{"formula": "a-InGaZnO4", "case": "Zn atom (neighbours O at 1.91, 1.99, 2.04 and 2.13 Å; nearest metal Ga at 2.91 Å; 2.12 Å from the defect) at an O vacancy (charge +2; the missing O was bonded to 2 In and 2 Zn; nearest metals Zn at 2.1 Å, In at 2.3 Å, In at 2.4 Å, Zn at 2.6 Å and Ga at 3.2 Å)", "xc": "r²SCAN", "remark": "not checked against measurements; a learned potential made the glass; without the cell's charged background, about 0.2 eV higher per unit of positive charge; with the core hole its sign may differ", "initial-state ΔBE(Zn 1s) vs. the Zn mean in the defect-free film [eV]": 0.52, "Zn 1s binding energy shift in the initial-state approximation, relative to the same atom without the defect [eV]": 0.81}
{"formula": "amorphous ternary oxide containing indium and zinc in a mole ratio of 1 to 3", "case": "Zn atom (bonded to 3 O; to 4 O without the defect; 1.48 Å from the defect) at an O vacancy holding one H (charge -1; as H on metal; the missing O was bonded to 1 In and 3 Zn; nearest metals Zn at 1.5 Å, Zn at 1.7 Å, Zn at 1.8 Å, Zn at 2.6 Å and Zn at 2.9 Å)", "xc": "r²SCAN", "remark": "not checked against measurements; a learned potential made the glass; metals trap two of the electrons, and in HSE06 such forms are almost never as stable as charge +1; without the cell's charged background, about 0.2 eV higher per unit of positive charge; with the core hole its sign may differ", "initial-state ΔBE(Zn 1s) vs. the Zn mean in the defect-free film [eV]": 0.74, "Zn 1s binding energy shift in the initial-state approximation, relative to the same atom without the defect [eV]": 0.65}
{"formula": "amorphous 1:3:2 indium-gallium-zinc oxide", "case": "Zn atom (bonded to 5 O; 3.66 Å from the defect) at interstitial H (charge -1; as a hydroxyl; nearest metals Ga at 2.4 Å, Zn at 2.5 Å, In at 3.1 Å, Ga at 3.4 Å and Zn at 3.7 Å)", "xc": "r²SCAN", "remark": "not checked against measurements; a learned potential made the glass; it may ionize in a larger cell; metals trap two of the electrons, and in HSE06 such forms are almost never as stable as charge +1; without the cell's charged background, about 0.2 eV higher per unit of positive charge; with the core hole its sign may differ", "initial-state ΔBE(Zn 1s) vs. the Zn mean in the defect-free film [eV]": -0.28, "Zn 1s binding energy shift in the initial-state approximation, relative to the same atom without the defect [eV]": 0.00}
{"formula": "amorphous 5:1:6 indium-gallium-zinc oxide", "case": "Zn atom (bonded to 5 O; to 4 O without the defect; 3.63 Å from the defect) at an O vacancy (charge 0; the missing O was bonded to 1 In and 3 Zn; nearest metals In at 1.5 Å, Zn at 1.5 Å, Zn at 2.4 Å, Zn at 2.9 Å and In at 3.5 Å)", "xc": "r²SCAN", "remark": "not checked against measurements; a learned potential made the glass; it may ionize in a larger cell; with the core hole its sign may differ", "initial-state ΔBE(Zn 1s) vs. the Zn mean in the defect-free film [eV]": -0.05, "Zn 1s binding energy shift in the initial-state approximation, relative to the same atom without the defect [eV]": -0.05}